First-principles data

Compound; Symmetry; System; Method; Result
InCu₂Sb; Pmc2₁; -; GGA-PBEsol; bulk modulus K 86 GPa
AmI₂(001) slab; P2₁/c; thickness t = 11.4 Å; GGA-PBEsol; conduction band minimum below the vacuum level 2.73 eV
Pt₂Mo₂NbSi₆; Cm; -; HSE12s; volume 14.2 Å³ per atom
V7Sn; I4/mmm; (100) surface, 10.6 Å film; r²SCAN+SOC; density of states within about 0.2 eV of the Fermi energy 1.291 states/eV per atom